With DFT-r2SCAN, we obtain for monoclinic Rb2KAgF5 (C2/m) an electron mass (along c) of 0.27 m_e.
Calculations on tetragonal Cs3Mn2Cl7 (I4/mmm) with r²SCAN+U+rVV10 yield an electron mass (in the ab plane) of 0.88 m_e and an electron mass (along c) of 12 m_e.
Calculations on MnAl(HPO4)2(OH)·6H2O (P-1) with r²SCAN+U+rVV10 yield an electron mass (at 12° from c) of 0.51 m_e, an electron mass (at 23° from b) of 0.52 m_e and an electron mass (at 11° from the normal to the bc plane) of 0.54 m_e.
With DFT-r2SCAN, we obtain for monoclinic BaCdB2O5 (C2) an electron mass (at 17° from [101]) of 0.50 m_e, an electron mass (along b) of 0.59 m_e and an electron mass (at 11° from [10−1]) of 0.62 m_e.
With DFT-r2SCAN, we obtain for rhombohedral NaSr3TaO6 (R-3c) an electron mass (in the ab plane) of 1.4 m_e and an electron mass (along c) of 0.90 m_e.
With DFT-r2SCAN, we obtain for VBO4 (P-1) an electron mass (at 9° from a) of 5.9 m_e and an electron mass (at 6° from b) of 18 m_e.
Calculations on tetragonal TmBi2O4I (P4/mmm) with DFT-r2SCAN yield an electron mass (in the ab plane) of 0.19 m_e and an electron mass (along c) of 0.45 m_e.
With DFT-r2SCAN, we obtain for monoclinic AgSiF5 (C2/c) an electron mass (along b) of 0.63 m_e, an electron mass (at 14° from [101]) of 0.64 m_e and an electron mass (at 3° from [10−1]) of 0.66 m_e.
With DFT-r2SCAN, we obtain for Cu4TiTe4 (I-42m) an electron mass (in the ab plane) of 1.1 m_e and an electron mass (along c) of 0.86 m_e.
Calculations on orthorhombic CsAs2Se3 (Pnma) with r²SCAN+rVV10 yield an electron mass (along b) of 0.41 m_e, an electron mass (along c) of 0.66 m_e and an electron mass (along a) of 0.79 m_e.
Calculations on KCuF5 (Immm) with DFT-r2SCAN yield an electron mass (along a) of 0.28 m_e, an electron mass (along c) of 21 m_e and an electron mass (along b) of 37 m_e.
With r²SCAN+rVV10, we obtain for hexagonal K2NaP (P6_3/mmc) an electron mass (in the ab plane) of 0.19 m_e and an electron mass (along c) of 0.21 m_e.